vdW-DF-C09 run on monoclinic GeN4Si2 in P2_1/m, pressurized to 10 GPa finished: mh* (harmonic average over directions) = 1.049 m_e
r2SCAN run on GeSi5N8 in Pm, -2% biaxial strain in the (010) plane finished: mh* (harmonic average over directions) = 1.003 m_e, strain energy per atom = 15.94 meV/atom, mean in-plane stress σ∥ (positive = tensile) = -11.67 GPa
TASK run on tetragonal SrSnO2 (strontium tin oxide) in P4mm (remark: doubtful) finished: mh* (harmonic average over directions) = 0.686 m_e
PBEsol run on In2GaAlO6 in R3 finished: mh* (harmonic average over directions) = 1.669 m_e
GLLB-SC run on monoclinic Ge4SSe2Te in Pm, ε_[010] = -2.25%, uniaxial finished: mh* (harmonic average over directions) = 0.365 m_e
PBEsol run on rhombohedral BrCl4Na5 in R-3m, +2.4% biaxial strain parallel to (0001), zero out-of-plane strain finished: mh* (harmonic average over directions) = 1.281 m_e, strain energy per atom = 3.256 meV/atom, mean in-plane stress σ∥ (positive = tensile) = 1.257 GPa
mBJ run on MgGeN2 in P3m1 (remark: doubtful) finished: mh* (harmonic average over directions) = 1.008 m_e
vdW-DF run on 24R-SiC in R3m, +1% biaxial strain in the (0001) plane finished: mh* (harmonic average over directions) = 0.543 m_e [measured: unstrained SiC (4H, P63mc): hole mass 1 m_e (density-of-states)]
LDA run on trigonal S2Se2SnZr in P3m1, ε_[1-100] = +1%, uniaxial (remark: doubtful: the gap is so narrow that the bands may be inverted) finished: mh* (harmonic average over directions) = 0.537 m_e
PBE run on monoclinic Ge5Si9 in C2, +0.8% isotropic strain within the (001) plane finished: mh* (harmonic average over directions) = 0.174 m_e, strain energy per atom = 1.405 meV/atom, mean in-plane stress σ∥ (positive = tensile) = 1.314 GPa
r2SCAN run on gallium monotelluride (GaTe), atomically thin sheet finished: mh* (harmonic average over directions) = 1.731 m_e
PBEsol run on monoclinic InO7ScSi2 in C2 finished: mh* (harmonic average over directions) = 2.232 m_e
TASK run on hexagonal HgZnSe2 (mercury zinc selenide) in P6_3mc finished: mh* (harmonic average over directions) = 0.226 m_e
SCAN run on Al3GaSb2As2 in Cmm2, +2.4% biaxial strain in the (001) plane finished: mh* (harmonic average over directions) = 0.138 m_e
PBEsol run on monoclinic GeSi13 in Cm, -1.5% isotropic strain within the (001) plane (remark: doubtful: the gap is so narrow that the bands may be inverted) finished: mh* (harmonic average over directions) = 0.212 m_e
vdW-DF-cx run on ReO3-type aluminium trifluoride, -3% biaxial strain parallel to (001), zero out-of-plane strain (remark: doubtful) finished: mh* (harmonic average over directions) = 2.563 m_e